formula & case & theory & theoretical direct band gap [eV] \\
\hline
ordered HfSe$_{0.75}$S$_{1.25}$ & atomically thin sheet, isotropic in-plane strain of -1.2% & RPBE & 0.579 \\